Calculated properties

| Formula | Space group | Case | Theory | Remark | Result |
|---|---|---|---|---|---|
| tellurium trioxide | - | nitrogen replacing oxygen in a sheet, 1-in-24 replacement | DFT (r2SCAN) | - | M_tot per cell 1 μB; largest atomic spin magnetic moment 0.802 μB |
| palladium zinc antimonide Pd₈Zn₂Sb | C2/m | - | r²SCAN+SOC | doubtful: it includes the strain energy of another functional's geometry | formation energy from the elements -0.40 eV/atom |
| Al1 As3 B1 Ga1 | Cm | (010)-oriented surface, slab thickness = 7.5 Å | sX-LDA | - | conduction band minimum below the vacuum level 4.52 eV |
| Ni₂Al₅ intermetallic | C2/c | - | DFT (PBEsol) | - | electronic density of states near the Fermi level (within about 0.4 eV) 0.300 states/eV per atom; modulus of rigidity (Hill average) 53.25 GPa; polycrystalline Young's modulus (Hill) 138.9 GPa; isotropic Poisson ratio (VRH) 0.304; polycrystalline longitudinal sound velocity 6.693 km s⁻¹; transverse acoustic velocity v_T in polycrystalline form 3.549 km s⁻¹ |
| ordered AlAs₀.₄Sb₀.₆ | R3m | - | evGW0@r²SCAN | - | theoretical widest DOS gap near the Fermi level E_F 1.400 eV; theoretical occupied-unoccupied gap 1.400 eV |
| SrMg2Ir4Si4 | I-42m | Ni substituting for Si, 1 in 12 | DFT (PBEsol) | - | unit-cell parameter a 6.997 angstrom; c 7.984 angstrom; mean dopant-site bond length (CN = 4) 2.439 angstrom; change in average atomic volume 0.140 % |
| hafnium titanium silicide HfTiSi | Pnma | neutral silicon monovacancy, 24 atoms per supercell | hybrid DFT (HSE06) | - | electronic density of states near the Fermi level (within about 0.4 eV) 0.611 states/eV per atom |
| Ti₂PdZn intermetallic | F4̄3m | scandium replacing titanium (next to 4 Pd and 4 Ti), 1-in-16 replacement | DFT (r2SCAN) | - | substitution energy E_sub 0.01 eV |